Simulation summary

When the reaction O(g) → O(surface) on initially bare Cu(110), after adsorbing 16.7 O per nm² (0.72 nm² cell) is calculated with r2SCAN+rVV10 (remark: this method missed its lab check; a rebuilt layer, which a real surface needn't reach; r2SCAN+rVV10's magnetism here may be an artefact), the mean reaction energy between zero coverage and this coverage is -4.47 eV.

We ran RPBE//r2SCAN+rVV10 on the reaction O(g) → O(surface) on O/RuAl(110) with 8.0 O atoms nm⁻² adsorbed on the originally clean surface (lateral cell area of 1.00 nm²) (remark: r2SCAN+rVV10 missed its lab check; a rebuilt layer, which a real surface needn't reach; r2SCAN+rVV10's magnetism here may be an artefact) and found that its mean reaction energy between zero coverage and this coverage is -6.02 eV.

We ran RPBE//r2SCAN+rVV10 on the reaction O(surface) + 2 HF(g) → 2 F(surface) + H2O(g) on F-modified alpha-Al$_{2}$O$_{3}$(0001) carrying 15.3 bridging F per nm², after each of 1.5 O per nm² was replaced by 2 F (lateral cell area of 1.37 nm²) (remark: not checked against measurements; a rebuilt layer, which a real surface needn't reach) and found that its mean reaction energy between zero coverage and this coverage is -0.21 eV and its incremental reaction energy, averaged from 0.7 per nm² up to this coverage is -0.17 eV.

When the reaction O(g) → O(surface) on bare Al(100) following oxygen adsorption, 0.8 × 10¹⁴ cm⁻² O added (lateral cell area of 1.27 nm²) is calculated with RPBE//r2SCAN+rVV10 (remark: r2SCAN+rVV10 missed its lab check; a rebuilt layer, which a real surface needn't reach), the mean reaction energy between zero coverage and this coverage is -6.59 eV.

When the reaction OH(surface) + 1/2 Cl2(g) → Cl(surface) + 1/2 O2(g) + 1/2 H2(g) on hydroxylated m-HfO$_{2}$(001) [7.6 bridging OH nm⁻², 3.8 OH nm⁻² → Cl] (lateral cell area of 1.05 nm²) is calculated with r2SCAN+rVV10 (remark: not checked against measurements), the mean reaction energy between zero coverage and this coverage is 1.54 eV.

When the reaction 1/2 O2(g) → O(surface) on dimerized Si$_{0.5}$Ge$_{0.5}$(100) (2×1) with one H at each end of every dimer, after O adsorption at an areal density of 3.3 atoms per nm² (lateral cell area of 1.23 nm²) is calculated with r2SCAN+rVV10 (remark: this method missed its lab check on metals; a rebuilt layer, which a real surface needn't reach; one random arrangement of the alloy), the mean reaction energy between zero coverage and this coverage is -3.86 eV and the incremental reaction energy, averaged from 1.6 per nm² up to this coverage is -4.03 eV.

When the reaction N(surface) + 3 HCl(g) → 3 Cl(surface) + NH3(g) on initially bare β-Si3N4(10-10), after replacing 2.3 N per nm² by 3 Cl each (1.32 nm² cell) is calculated with RPA@PBEsol//r2SCAN+rVV10 (remark: not checked against measurements; a rebuilt layer, which a real surface needn't reach), the mean reaction energy between zero coverage and this coverage is -4.66 eV.

We ran RPBE//r2SCAN+rVV10 on the reaction HBr(g) → HBr(surface, split or whole) on HBr-adsorbed rutile TiO$_{2}$(110) (surface density 7.8 HBr nm⁻², no preadsorbed species) (lateral cell area of 1.15 nm²) (remark: not checked against measurements; sensitive to the slab's thickness) and found that its mean reaction energy between zero coverage and this coverage is -0.16 eV and its incremental reaction energy, averaged from 5.2 per nm² up to this coverage is -0.31 eV.

We ran rev-vdW-DF2//r2SCAN+rVV10 on the reaction Cl(g) → Cl(surface) on Cl/TiN(100) with 8.4 Cl atoms nm⁻² adsorbed on the originally clean surface (lateral cell area of 0.71 nm²) (remark: not checked against measurements) and found that its mean reaction energy between zero coverage and this coverage is -3.47 eV.

When the reaction HCl(g) → HCl(surface, split or whole) on Si(100)-(2×1) surface with every dimer terminated by one H per atom, loaded with 1.7 HCl/nm² (lateral cell area of 1.18 nm²) is calculated with rev-vdW-DF2//r2SCAN+rVV10 (remark: r2SCAN+rVV10 missed its lab check on metals; a rebuilt layer, which a real surface needn't reach), the mean reaction energy between zero coverage and this coverage is -1.02 eV and the incremental reaction energy, averaged from 0.8 per nm² up to this coverage is -1.03 eV.

When the reaction H2S(g) → S(surface) + H2(g) on bare Ru(0001) following sulfur adsorption, 11.9 × 10¹⁴ cm⁻² S added (lateral cell area of 0.76 nm²) is calculated with r2SCAN+rVV10 (remark: this method missed its lab check; a rebuilt layer, which a real surface needn't reach), the mean reaction energy between zero coverage and this coverage is -1.64 eV.

When the reaction H2S(g) → S(surface) + H2(g) on bare Ir(111) following sulfur adsorption, 15.7 × 10¹⁴ cm⁻² S added (lateral cell area of 0.76 nm²) is calculated with rev-vdW-DF2//r2SCAN+rVV10 (remark: r2SCAN+rVV10 missed its lab check; a rebuilt layer, which a real surface needn't reach), the mean reaction energy between zero coverage and this coverage is -0.72 eV.

We ran r2SCAN+rVV10 on the reaction O(surface) + 2 HF(g) → 2 F(surface) + H2O(g) on initially bare (10-10) surface of wurtzite ZnO, with 6.0 nm⁻² O each replaced by 2 F (lateral cell area of 1.34 nm²) (remark: not checked against measurements) and found that its mean reaction energy between zero coverage and this coverage is -1.74 eV and its incremental reaction energy, averaged from 4.5 per nm² up to this coverage is -2.12 eV.

When the reaction H(g) → H(surface) on rearranged form of bare β-Ga2O3(010), after adsorbing 2.9 H per nm² (1.37 nm² cell) is calculated with rev-vdW-DF2//r2SCAN+rVV10 (remark: not checked against measurements; a rebuilt layer, which a real surface needn't reach), the mean reaction energy between zero coverage and this coverage is -3.06 eV.

We ran rev-vdW-DF2//r2SCAN+rVV10 on the reaction HCl(g) → HCl(surface, split or whole) on bixbyite-type In$_{2}$O$_{3}$(111) prehydroxylated with 3.4 OH/nm² in bridge sites, after uptake of 0.6 HCl/nm² (lateral cell area of 1.78 nm²) (remark: not checked against measurements; a rebuilt layer, which a real surface needn't reach) and found that its mean reaction energy between zero coverage and this coverage is -1.91 eV.

We ran rev-vdW-DF2//r2SCAN+rVV10 on the reaction HBr(g) → Br(surface) + 1/2 H2(g) on bare Pt(111) following bromine adsorption, 1.2 × 10¹⁴ cm⁻² Br added (lateral cell area of 0.80 nm²) (remark: r2SCAN+rVV10 missed its lab check; r2SCAN+rVV10's magnetism here may be an artefact) and found that its mean reaction energy between zero coverage and this coverage is -1.10 eV.

When the reaction HF(g) → HF(surface, split or whole) on hydroxylated α-cristobalite SiO$_{2}$(101) (4.9 single silanols/nm²) after adsorption of 4.9 HF/nm² (lateral cell area of 1.63 nm²) is calculated with RPBE//r2SCAN+rVV10 (remark: not checked against measurements), the mean reaction energy between zero coverage and this coverage is -0.62 eV and the incremental reaction energy, averaged from 3.7 per nm² up to this coverage is -0.55 eV.

We ran RPBE//r2SCAN+rVV10 on the reaction H(g) → H(surface) on (010)-oriented NiSi (Pnma axes, b shortest) with 28.3 hydrogen atoms per square nanometer adsorbed on its previously bare surface (lateral cell area of 1.13 nm²) (remark: not checked against measurements; a rebuilt layer, which a real surface needn't reach; the starting surface has a lower form) and found that its mean reaction energy between zero coverage and this coverage is -2.25 eV.

We ran RPBE//r2SCAN+rVV10 on the reaction O(g) → O(surface) on 1L MoS$_{2}$, adsorbed oxygen at an areal density of 8.6 atoms/nm² (lateral cell area of 1.40 nm²) (remark: not checked against measurements; a rebuilt layer, which a real surface needn't reach) and found that its mean reaction energy between zero coverage and this coverage is -3.80 eV.

We ran r2SCAN+rVV10 on the reaction O(g) → O(surface) on bare W(110) following oxygen adsorption, 14.2 × 10¹⁴ cm⁻² O added (lateral cell area of 0.85 nm²) (remark: this method missed its lab check) and found that its mean reaction energy between zero coverage and this coverage is -7.07 eV.

We ran HSE06//r2SCAN+rVV10 on the reaction 1/2 H2(g) → H(surface) on 4H-SiC(0001), with one H on each top Si atom, after adsorbing 2.0 H per nm² (lateral cell area of 0.98 nm²) (remark: r2SCAN+rVV10 missed its lab check on metals; a rebuilt layer, which a real surface needn't reach; on the hexagonally stacked one of this polytype's two terraces) and found that its mean reaction energy between zero coverage and this coverage is 0.71 eV.

We ran r2SCAN+rVV10 on the reaction HBr(g) → Br(surface) + 1/2 H2(g) on initially clean Ge(100)-p(2×2) with buckled dimers after adsorption of 12.5 Br atoms per nm² (lateral cell area of 1.28 nm²) (remark: this method missed its lab check on metals; a rebuilt layer, which a real surface needn't reach) and found that its mean reaction energy between zero coverage and this coverage is -0.97 eV.

When the reaction 1/2 H2(g) → H(surface) on H/diamond(100), coverage 4.0 H nm⁻², adsorbed on the clean 2×1 reconstruction with symmetric dimers (lateral cell area of 1.01 nm²) is calculated with rev-vdW-DF2//r2SCAN+rVV10 (remark: r2SCAN+rVV10 missed its lab check on metals; r2SCAN+rVV10's magnetism here may be an artefact), the mean reaction energy between zero coverage and this coverage is -1.96 eV and the incremental reaction energy, averaged from 2.0 per nm² up to this coverage is -1.95 eV.

We ran rev-vdW-DF2//r2SCAN+rVV10 on the reaction S(g) → S(surface) on initially bare Mo(110), after adsorbing 1.2 S per nm² (0.84 nm² cell) (remark: r2SCAN+rVV10 missed its lab check) and found that its mean reaction energy between zero coverage and this coverage is -6.22 eV.